{"compound": "Ge0.875Sn0.125/Si0.75Ge0.25 on Ge(110)", "method": "HSE06 with spin–orbit coupling", "conduction-band edge of Si0.75Ge0.25 above that of Ge0.875Sn0.125 [eV]": -0.117, "valence-band edge of Ge0.875Sn0.125 above that of Si0.75Ge0.25 [eV]": 0.694, "computed energy gap of Ge0.875Sn0.125 [eV]": 0.266, "computed energy gap of Si0.75Ge0.25 [eV]": 0.843}
{"compound": "Ni3InSn", "space_group": "R-3m", "method": "DFT-r2SCAN", "average volume per atom [Å³/atom]": 15.3}
{"compound": "Bi2Te3/phosphorene heterobilayer", "method": "r2SCAN+rVV10", "Eb [meV/Å²]": 16.7, "interlayer distance d [Å]": 3.48, "interface dipole (ID) [eV]": -0.0457}
{"compound": "cubic Au(111)/cubic BeS(110)", "method": "r2SCAN+rVV10", "remark": "this method failed a lab check: work of separation", "work of separation W_sep [J m-2]": 0.473}
{"compound": "TiN on top of ZnS(001)", "method": "r2SCAN with HSE06 band edges", "remark": "this method failed a lab check: a barrier's change between two contacts on one III–V crystal; this method failed a lab check: a barrier's change between two nitrides or other such compounds on Si or Ge", "n-type barrier height [eV]": 1.32, "p-type barrier height [eV]": 2.04}
{"compound": "cubic TaC(100)/cubic Ta(110)", "method": "r2SCAN+rVV10", "work of separation W_sep [J m-2]": 4.34, "shortest interfacial contact distance [Å]": 2.15, "contact potential [eV]": -1.21}
{"compound": "tetragonal ZnF2(110) contacted by cubic Ag(100)", "method": "r2SCAN+rVV10 with HSE06 band edges", "remark": "this method failed a lab check: a barrier's change between two metals on one substrate", "n-type barrier height [eV]": 0.909, "p-type barrier height [eV]": 5.24}
{"compound": "P63mc ZnO(0001)B on P63/mmc MoSe2(0001), fit 2", "method": "r2SCAN+rVV10", "work of separation W_sep [J m-2]": 0.646, "shortest interfacial contact distance [Å]": 2.75}
{"compound": "rhombohedral KLaO2(10-14)/cubic CsPbF3(100) heterostructure", "method": "r2SCAN+rVV10 with HSE06 band edges", "valence-band edge of KLaO2 above that of CsPbF3 [eV]": -0.391, "conduction-band edge of KLaO2 above that of CsPbF3 [eV]": 1.98}
{"compound": "Ti-terminated PbTiO3(100) with a Re(0001) overlayer", "method": "r2SCAN+rVV10 with HSE06 band edges", "n-type barrier height [eV]": 0.790}
{"compound": "orthorhombic Ga(100)/hexagonal BN(0001), lattice match 2", "method": "r2SCAN+rVV10", "shortest interfacial contact distance [Å]": 3.40, "dipole-induced potential shift at the interface [eV]": 0.528}
{"compound": "Pnma SrZrO3(010) on Pm-3m SrTiO3(110)", "method": "r2SCAN+rVV10", "work of separation W_sep [J m-2]": 1.50, "shortest interfacial contact distance [Å]": 1.84, "dipole-induced potential shift at the interface [eV]": -0.316}